Calculated properties

DFT-r2SCAN gives a (100)-oriented surface of Cu2SiSSe2 [Cmc21] (film thickness 17.0 Å) a CBM depth below vacuum of 3.61 eV.